Q: What does PET-MAD-S 1.6 (machine-learned potential) give for AlIn2N3 in Cmc2_1?
A: The average volume per atom is 13.6 A^3/atom.

Task: estimate the optB86b-vdW result for a (0 0 1) slab of CdO (cadmium oxide) in Fm-3m (14.1 Å thick).
Answer: computed band gap 0.00 eV
As measured, CdO (Fm-3m) has an optical gap of 2.29 eV (polycrystal, direct, Burstein-shifted, electron concentration 0.9 to 1.6e20 cm-3, photocurrent quantum yield spectra).

Q: What does PBE give for a K_Ba center in BaPPt in P2_13 (25% K substitution)?
A: The a is 6.574 angstrom, the average nearest-neighbor distance at the 20-coordinate dopant site is 3.682 angstrom and the atomic volume change ΔΩ/Ω_0 is -1.005 %.

Task: estimate the SevenNet-0 (machine-learned potential) result for a neutral O interstitial in wurtzite MgTe in P63mc (36-atom cell, Te-rich).
Answer: ΔE_f -1.03 eV

Q: What does PBE+D3(BJ) give for the ordered Sn0.5Ge0.5O2(1 0 0) surface in Pmn2_1 (9.3 Å thick)?
A: The EA is 6.31 eV.

Q: What does LDA give for a (1 0 0) slab of CsPbBr3 (cesium lead bromide) in I4/mcm (11.9 Å thick)?
A: The surface energy is 0.18 J/m².

Q: What does PBEsol give for a Ti_In center in ordered Sc0.5In0.5N in R-3m (+1.6% (0001) biaxial strain ({111} of the parent cubic lattice), 14.3% Ti-doped) (remark: doubtful)?
A: The M_tot per cell is 0.380 Bohr magnetons and the largest local magnetic moment (spin contribution) is 0.169 Bohr magnetons.

Q: What does PBEsol give for KNaTa2O6 in P4/mmm?
A: The a is 3.965 angstrom and the c is 7.928 angstrom.

Q: What does PBE give for a C_i^{0} center in AsBrCr in R3m (24-atom simulation cell)?
A: The computed electronic gap between occupied and empty levels is 0.081 eV.

Task: estimate the PBEsol result for the NiAs-type BiNi(10-10) surface (3.6 Å thick).
Answer: work function Φ 4.59 eV

Q: What does rev-vdW-DF2 give for an ultrathin sheet of BN (boron nitride) in P-6m2 (N = 4 layers)?
A: The cleavage energy is 0.39 J/m².

Task: estimate the LDA result for Ge substituting for B (next to 4 N) in B4N3As in Pmm2 (25% Ge).
Answer: DOS within ~0.4 eV of E_F 0.112 states/eV per atom

Task: estimate the PET-OMAD-S (machine-learned potential) result for the AlIn2P3(10-10) surface in P-3m1 (9.9 Å thick).
Answer: surface energy 0.75 J/m²

Q: What does PBEsol give for the (110) surface of ZrCoBi in F-43m (8.8 Å film)?
A: The computed direct gap E_g,dir is 0.263 eV.

Task: estimate the PET-OMat-S (machine-learned potential) result for the MoTe8Zr(1 0 0) surface in P422 (6.6 Å thick).
Answer: surface energy 0.08 J/m²

Task: estimate the HSE06@PBE result for an ultrathin sheet of MoS3Se3W2 in Cm (N = 2 layers).
Answer: computed band gap 1.78 eV